Simulation summary

[ωB97M-V//ωB97X-D3(BJ)] the gas-phase dissociative electron attachment e⁻ + MoCp2(OMe) → MoCp(OMe)⁻ + Cp (remark: not checked against measurements): thermochemical threshold energy at 0 K = 2.82 eV
[scalar-relativistic Hartree-Fock] single gas-phase pair of neutral Rb and Hg atoms, lowest electronic state found, relative to the separate atoms (remark: not checked against measurements): interaction energy (0.35 Å apart) = 10088.1 eV, interaction energy (0.4 Å apart) = 6967.4 eV, interaction energy (0.45 Å apart) = 4906.5 eV, interaction energy (0.5 Å apart) = 3488.4 eV, interaction energy (0.6 Å apart) = 1886.5 eV, interaction energy (0.7 Å apart) = 1106.5 eV